Computed values

Crystal	Space group	System	Theory	Remark	Result
Si(100)-(2×1) saturated with coadsorbed NH₂ and H (one of each per dimer, NH₂ in a same-side arrangement along the row)	-	etch step (*Si)2(*SiH)Si(NH2) + HF(g) + H2O(g) → (*Si)2(*SiH)SiF + H2O(g) + NH3(g) (HF replacing NH2, with H2O as the proton's relay), in-plane cell area of 1.18 nm²	r2SCAN+rVV10	this method missed its lab check on barriers	activation barrier (from the adsorbed state) 0.53 eV; transition-state energy (relative to the separated reactants) -0.91 eV; reverse barrier (from the adsorbed products) 0.69 eV; overall barrier (largest rise from any state to a later one, desorption included) 0.76 eV
the gas-phase dissociation SbI3⁺ (rearranged) → SbI2⁺ + I	-	-	ωB97M-V//ωB97X-D3(BJ)	not checked against measurements	dissociation energy at 0 K 0.86 eV
the gas-phase ligand exchange MoBr4 + BH3 → MoHBr3 + BH2Br	-	-	PW6B95-D3(BJ)//ωB97X-D3(BJ)	not checked against measurements	reaction enthalpy at 298 K 33.4 kJ/mol
gas-phase reaction Ru(tmm)(CO)2 + Si(CH3)(OSiH3)3 → Ru(Si(OSiH3)3)(CH3)(tmm)(CO)2	-	second reactant: a molecular model of a methyl; surface modeled: a low-k organosilicate; tmm: trimethylenemethane	ωB97X-D3(BJ)	-	Hirshfeld charge on the Ru in the first reactant 0.34 e; Si-C distance (reacting bond in the second reactant) 1.84 Å; Si-C Mayer bond order (reacting bond in the second reactant) 1.22; Hirshfeld charge on the Si at the reaction site in the second reactant 0.57 e
originally adsorbate-free Ge(100) with buckled dimer rows in p(2×2) order, with 1.6 HCl nm⁻² added by adsorption	-	cell area 1.28 nm²	r2SCAN+rVV10	from a provisional projection	mean H-Ge ICOHP (added H bonded to 1 Ge) -6.08 eV; mean H-Ge bond order ICOBI (added H bonded to 1 Ge) 0.93
Pb-doped monoclinic HfO₂ (P21/c) with Pb on 9.38% of cation sites and charge-compensating vacancies on 4.69% of O sites	-	zero pressure, one Hf₂₉Pb₃O₆₁ SQS	GGA-PBEsol	-	mean static permittivity (at fixed strain) 20.4; lowest principal static permittivity (at fixed strain) 17.5; middle principal static permittivity (at fixed strain) 21.6; highest principal static permittivity (at fixed strain) 22.2
Si₄₂C₁₀O₆₄ model of amorphous silicon oxycarbide containing 9 at.% carbon and no hydrogen	-	reaction Si-C + H2O → Si-OH + H-C of one molecule with one Si-C bond, at one 1.98 Å bond picked for a low product, with the attacked Si bonded to 3 O and 1 C, and the leaving C to 4 Si at angles of 108°, 108° and 120° to the bond	transition-state theory on r2SCAN+rVV10	not checked against measurements; the glass is a bond-switching model; other bonds change too; the highest of 3 saddles; includes the molecule's move from another atom, where it may react more easily; rough, as the saddle's unstable mode wasn't resolved; a higher saddle may lie on the way; no tunnelling or back reaction	log10 of the prefactor in s⁻¹ (including the zero-point term, 25 °C) 12.8; log10 of the rate constant in s⁻¹ (once the molecule is beside the bond, 400 °C) 2.9; log10 of the prefactor in s⁻¹ (including the zero-point term, 400 °C) 12.7; log10 of the rate constant in s⁻¹ (once the molecule is beside the bond, 900 °C) 7.0; log10 of the prefactor in s⁻¹ (including the zero-point term, 900 °C) 12.6
the aqueous cleavage of the Ge-H bond of GeH(GeH3)2-H (a cluster model of germanium) by acid hydrolysis with H3O⁺	-	3 further explicit waters, etchant at 1 mol/L, direct path with no adduct	r2SCAN-D4/SMD//B3LYP-D4	this method missed its lab check; ωB97M-V's barriers for Ge and SiGe are far above those from measured etch rates	Gibbs energy barrier at 25 °C (largest rise from the reactants or any minimum reached first) 129.7 kJ/mol; log10 of the Eyring rate per bond in s⁻¹ (25 °C, 1 mol/L of etchant) -9.9
Ni₂Ta	I4/mmm, no. 139	r2SCAN lattice parameters and atomic positions	HSE06 + Boltzmann transport with a constant mean free path	not checked against measurements; the lattice has imaginary phonons at 295 K in one or more functionals	transverse orbital magnetoresistance Δρ/ρ (averaged over three axes, with field times mean free path at 100 T nm) 0.27 %; transverse orbital magnetoresistance Δρ/ρ (averaged over three axes, with field times mean free path at 1000 T nm) 17 %; longitudinal orbital magnetoresistance Δρ/ρ (averaged over three axes, with field times mean free path at 100 T nm) 0.13 %; longitudinal orbital magnetoresistance Δρ/ρ (averaged over three axes, with field times mean free path at 1000 T nm) 8.0 %
cluster of 4 Cu atoms on pristine, unpassivated wurtzite ZnO(101̄0)	-	minimum-energy configuration found, non-reacted with the surface	HSE06+D3(BJ)//r2SCAN+rVV10	the same calculation in r2SCAN+rVV10 missed its lab check; the flat form isn't level	binding energy per atom against isolated adatoms (positive if bound) 0.78 eV; binding energy per atom against free atoms (positive if bound) 2.45 eV; energy to split into adsorbed clusters of 2 and 2 atoms 0.80 eV
amorphous multicomponent oxide with In, Ga and Zn cations in a mole ratio of 1:3:6	-	Ga atom (with a share of the trapped electrons; neighbours O at 1.88, 1.93 and 1.97 Å; nearest metal Zn at 2.97 Å; 1.75 Å from the defect) at an O vacancy (charge 0; the missing O was bonded to 1 In, 1 Ga and 1 Zn; nearest metals Ga at 1.7 Å, In at 1.8 Å, Zn at 2.5 Å, Zn at 3.3 Å and Zn at 3.5 Å)	r2SCAN ΔSCF	not checked against measurements; a learned potential made the glass	core-level Ga 2p binding-energy shift (relative to its element's mean in the defect-free film) -0.41 eV
wurtzite AlN	-	Al-site vacancy next to a N-site vacancy, charge +1, spin 1/2, about C1 symmetry, nucleus: N with 4 Al at 1.88 to 1.90 Å, 2.91 Å from the atom with the most spin, the lower in isotropic coupling's size of 2 such	PBEsol on HSE06 geometries	-	isotropic ¹⁴N hyperfine coupling a 2.39 MHz; axial ¹⁴N hyperfine coupling b (A∥ = a + 2b) 1.89 MHz; quadrupole coupling eQVzz/h of ¹⁴N -0.07 MHz; net spin on the atom (in its Voronoi cell) 0.035 electrons
adsorbed CH₃ layer on Si-terminated h-MoSi₂(101̄1)	-	A = 1.07 nm²	rev-vdW-DF2	the surface itself rearranges; at best metastable in rev-vdW-DF2; may be far too high, as forms that rebuild the surface were set aside	work function (13.1 per nm²) 3.65 eV; mean Bader charge per adsorbate (13.1 per nm²) -0.68 e
gaseous NHF	-	name: fluorohydridonitrogen	r2SCAN-D4//ωB97X-D3(BJ)	not checked against measurements	vertical ionization energy 12.13 eV; vertical electron affinity 0.25 eV; adiabatic electron affinity (the anion is in loosely held pieces) 1.14 eV; anion vertical detachment energy (the anion is in loosely held pieces) 3.69 eV
aqueous equilibrium [MoO3(H2SiO4)]²⁻ + H4SiO4 + H2O ⇌ [MoO3(H3SiO4)2(H2O)]²⁻	-	ligand, in any protonation state: silicate	ωB97M-V/C-PCM//B3LYP-D4 with no outer waters	not checked against measurements, and ωB97M-V/SMD's mean absolute error on binding constants is 8.1 log units	log10 of the equilibrium constant at 25 °C 1.0
amorphous multicomponent oxide with In, Ga and Zn cations in a mole ratio of 1:1:2	-	O atom (bonded to 4 Zn; 3.39 Å from the defect) at interstitial H (charge +1; as a hydroxyl; nearest metals Ga at 2.3 Å, Zn at 2.4 Å, Zn at 2.5 Å, Zn at 2.6 Å and In at 3.1 Å)	r2SCAN meta-GGA	not checked against measurements; a learned potential made the glass; without the cell's charged background, about 0.2 eV higher per unit of positive charge; with the core hole its sign may differ	initial-state O 1s binding-energy shift (relative to its element's mean in the defect-free film) -0.03 eV; initial-state O 1s binding-energy shift (relative to the same atom without the defect) 0.15 eV
otherwise H-covered 4H-SiC(000-1) with bilayer steps	-	reaction H(g) + CH3* → CH2* + H2(g) (abstraction by a radical) at a surface Si atom at a step's edge, a neighbouring Si bears H, 2.62 nm² cell	ωB97M-V//r2SCAN+rVV10	r2SCAN+rVV10 missed its lab check on barriers; a barrierless path may exist	activation barrier (from the adsorbed state) 0.35 eV; transition-state energy (relative to the separated reactants) 0.39 eV; reverse barrier (from the adsorbed products) 0.57 eV; overall barrier (largest rise from any state to a later one, desorption included) 0.39 eV
one Sb atom on free-standing monolayer 1H-MoS2 with a 21.8° tilt boundary of pentagons and heptagons, with S-S bonds	-	-	HSE06+rVV10 on r2SCAN+rVV10 geometries	the same calculation in r2SCAN+rVV10 missed its lab check	binding energy (at its deepest site, against the free atom, positive if bound) 1.08 eV; energy relative to the free atom (at the transition state for passing through) -0.08 eV; energy relative to an adatom on the pristine sheet (at its deepest site) -0.78 eV; energy relative to an adatom on the pristine sheet (at the transition state for passing through) 0.22 eV
ML HfS₂/ML Ga₂S₃ vdW heterostructure (Ga₂S₃ in the polar α-In₂Se₃ phase)	-	(1×1)/(1×1) cell, lattice mismatch taken up by the polar layer, its dipole and fourfold-coordinated side facing HfS₂	r2SCAN+rVV10	not checked against measurements	valence band maximum relative to the vacuum above (at 0.31 of the way from Γ to M) -5.682 eV; share of the valence band maximum on layer 1 from the bottom 100 %; share of the valence band maximum on layer 2 from the bottom 0.00 %; conduction band minimum relative to the vacuum above (at M) -5.129 eV; share of the conduction band minimum on layer 1 from the bottom 1 %; share of the conduction band minimum on layer 2 from the bottom 99 %
NbP	I4₁md, no. 109	unsupported nanowire of diameter 0.61 nm with its axis along [100], made, modeled as a periodic Nb₃P₃ cell of 6 atoms	RPBE on rescaled r2SCAN geometries	not checked against measurements	excess energy over the bulk crystal (0 K) 1.011 eV/atom; excess energy per nominal surface area (0 K) 1.51 J/m²
polar orthorhombic ZrO₂	-	Co in an interstitial position	r2SCAN with HSE06 band edges	a lower state may be missing	zero phonon line (electron capture at charge +2) 2.91 eV; relaxation energy (electron capture at charge +2) 1.13 eV; mean phonon energy (electron capture at charge +2) 68 meV; lower bound on the Huang Rhys factor (electron capture at charge +2) 16.7; classical barrier to nonradiative capture (electron capture at charge +2) 0.70 eV; emission width at 300 K (electron capture at charge +2) 0.70 eV
amorphous oxide of In and Ga in the atomic ratio 1:1	-	O atom (bonded to 3 Ga; 3.00 Å from the defect) at interstitial H (charge +1; as a hydroxyl; nearest metals Ga at 2.3 Å, Ga at 2.3 Å, Ga at 2.5 Å, Ga at 2.9 Å and In at 3.2 Å)	LAK on r2SCAN geometries	such values missed their lab check; a learned potential made the glass	quadrupole coupling C_Q of ¹⁷O 4.71 MHz
substitutional Ge atom in the top layer of Rh(100)	-	-	rev-vdW-DF2	-	height of Ge above the clean surface's top atoms 0.07 Å; displacement of Ge from the lattice site 0.07 Å; distance from Ge to the nearest Rh 2.69 Å; Bader charge of Ge 0.33 e; largest displacement of a host atom 0.02 Å
B-Nb₂O₅	-	Hf-on-Nb substitution	DD-RSH-CAM	spin-orbit coupling matters here, and is left out; less sure for a partly filled d or f shell; this method missed its lab check	transition level above valence band (0/-1) 1.74 eV; transition level below conduction band (0/-1) 3.23 eV
alpha-quartz SiO₂	-	C-on-O substitution next to a S-on-O substitution, charge 0, atom: Si with 3 O at 1.60 to 1.62 Å and 1 S at 2.23 Å, 2.2 Å from the defect	r2SCAN ΔSCF	such values missed their lab check; the frozen core may make Si's shifts 10 to 20% too large	initial-state part of the Si 2p shift (relative to the perfect crystal) 0.42 eV
baddeleyite-type HfO₂	-	Co in an interstitial position, charge +1, spin 1, about Ci symmetry, nucleus: O with 1 Co at 2.00 Å and 3 Hf at 2.09 to 2.17 Å, 2.0 Å from the atom with the most spin, mean of 2 alike	r2SCAN on HSE06 geometries	-	quadrupole coupling eQVzz/h of ¹⁷O -1.88 MHz; net spin on the atom (in its Voronoi cell) 0.036 electrons
fcc-Cu(111)/rs-TiN(111)/fcc-Cu(111) with an N-terminated, 15-atomic-layer TiN film	-	stack listed bottom to top, 13:9:13 surface unit cells, maximum strain 1%, twist between close-packed rows of successive crystals 14° then 14°, leads aligned	r2SCAN meta-GGA	this method missed its lab check; an idealized interface	work of adhesion (between the TiN and the upper Cu) 1.85 J/m²
the reaction Ru(C6H6)(tmm)* → Ru(CH2C(CH)CH2)(C6H6)* + H* on Ru(0001) precovered with 12.6 O per nm²	-	1.59 nm² cell, tmm: trimethylenemethane	RPBE//rev-vdW-DF2	the barrier may be too low, as DFT didn't follow the whole path; the top lies below the separated reactants or products	reverse activation barrier from the separately adsorbed products -0.17 eV
CO adsorbed on Ni-terminated δ-Ni₂Si(100) (axes b < a < c)	-	A = 1.05 nm²	optB88-vdW//rev-vdW-DF2	not checked against measurements; at best metastable in rev-vdW-DF2; a forced packing, past saturation	mean adsorption energy per adsorbate (negative if bound) (15.3 per nm²) -0.58 eV
one extra K atom in organosilicate glass (SiCOH) with a 1:1 methyl:Si ratio	-	+1 charge state, Fermi level at the middle of the gap, averaged over supercells using the most stable site in each	r2SCAN meta-GGA	not checked against measurements; the glass is a bond-switching model	solution energy (against bulk K) -1.41 eV; solution energy (against a free K atom) -2.25 eV
AlMo₃	Pm3̄n, no. 223	O interstitial migration	r2SCAN + harmonic transition-state theory	not checked against measurements	log10 of the diffusivity in m²/s (100 °C) -12.7; log10 of the diffusivity in m²/s (400 °C) -10.0; log10 of the diffusivity in m²/s (800 °C) -8.8; activation energy of diffusion (Arrhenius slope at 400 °C) 0.44 eV; log10 of the diffusion prefactor D0 in m²/s (400 °C) -6.7
TaF5 adsorbed on Si-terminated TaSi2(10-12)	-	-	r2SCAN+rVV10//rev-vdW-DF2	the same calculation in rev-vdW-DF2 missed its lab check	adsorption energy (negative if bound) -0.92 eV; formation energy (against Ta(s), HF(g) and H2(g)) -6.54 eV